dimerized Si(100) (2×1) with a monolayer of F, one on each dimer atom, I atom (in H2ISi; bonded to Si) of reacted SiH2I2 (split into FH2ISi (with F from the slab, with no bond to the surface) and I (on Si)), at a coverage of 0.85/nm² | r2SCAN ΔSCF on r2SCAN+rVV10 geometries (remark: its lab check passed, but had no case like this; other products may be lower) | I 3d5/2 BE (vs. E_vac of the adsorbate-free surface, one-point calibration to experiment): 626.01 eV
bare Cu(111) slab, I atom (bonded to 3 Cu of the surface; one of 2 alike) of reacted BI3 (split into BI (on Cu) and 2 × I (on Cu)), at a coverage of 1.14/nm² | RPBE ΔSCF on r2SCAN+rVV10 geometries (remark: its lab check passed, but had no case like this; other products may be lower) | BE(I 3d5/2) relative to the Fermi edge with single-line experimental calibration: 619.41 eV
clean (100) surface of TiN, I atom (bonded to Ti of the surface) of reacted HI (split into I (on Ti) and H (on Ti)), at a coverage of 0.86/nm² | PBEsol ΔSCF on r2SCAN+rVV10 geometries (remark: its lab check passed, but had no case like this; other products may be lower) | BE(I 3d5/2) relative to the Fermi edge with single-line experimental calibration: 618.98 eV
amorphous HfO2 with 6.7 OH per nm², I atom (bonded to Hf of the surface; accepting an H bond from O) of reacted SiI4 (split into I3Si (on O) and I (on Hf)), coverage 0.84 per nm² | r2SCAN ΔSCF on r2SCAN+rVV10 geometries (remark: its lab check passed, but had no case like this; one small patch, and a learned potential made the glass; other products may be lower) | I 3d5/2 BE (vs. E_vac of the adsorbate-free surface, one-point calibration to experiment): 622.86 eV
clean (010)-oriented NiSi surface (Pnma convention, b shorter than a and c), I atom (bonded to Ti, and to Ni of the surface; one of 2 alike) of intact adsorbed TiI4, at a coverage of 0.89/nm² | PBEsol ΔSCF on r2SCAN+rVV10 geometries (remark: its lab check passed, but had no case like this; the thin slab distorts; the surface is metastable, as it has a lower form; partly dissociated, with a bond stretched by over 18%; at best metastable, as a reacted form is lower) | BE(I 3d5/2) relative to the Fermi edge with single-line experimental calibration: 619.21 eV